First-principles data

formula & space group & method & result \\
\hline
triclinic FeVO$_4$·H$_2$O & P-1, No. 2 & r2SCAN+U & rms displacement at 298 K (O, a) 0.103 Å; rms displacement at 298 K (O, b) 0.099 Å; rms displacement at 298 K (O, c) 0.116 Å; rms displacement at 298 K (H, a) 0.150 Å; rms displacement at 298 K (H, b) 0.153 Å; rms displacement at 298 K (H, c) 0.250 Å \\
Li5ReO6 & C2/m & r2SCAN & rms displacement at 298 K (O, a) 0.077 Å; rms displacement at 298 K (O, b) 0.076 Å; rms displacement at 298 K (O, c) 0.078 Å \\
CuAlHfS4 & Imma & r2SCAN & rms displacement at 298 K (Hf, a) 0.096 Å; rms displacement at 298 K (Hf, b) 0.086 Å; rms displacement at 298 K (Hf, c) 0.096 Å; rms displacement at 298 K (S, a) 0.080 Å; rms displacement at 298 K (S, b) 0.084 Å; rms displacement at 298 K (S, c) 0.085 Å \\
SrAlSiH & P3m1 & r2SCAN & rms displacement at 298 K (Sr, c) 0.101 Å; rms displacement at 298 K (Sr, perpendicular to c) 0.092 Å; rms displacement at 298 K (Al, c) 0.093 Å; rms displacement at 298 K (Al, perpendicular to c) 0.083 Å; rms displacement at 298 K (Si, c) 0.110 Å; rms displacement at 298 K (Si, perpendicular to c) 0.079 Å \\